* clean (100) facet of MgO, ordered monolayer of the sulfonic acid C8H18O3S (R-SO3H → RSO3* + H*, R = octyl, H* on a surface anion), 1-molecule cell, 3.79 molecules/nm²: r²SCAN+rVV10 on rev-vdW-DF2 geometries (remark: this kind of calculation missed its lab check; such changes were mostly too negative) WF shift vs. uncoated substrate (flat-band vacuum-level step) 0.93 eV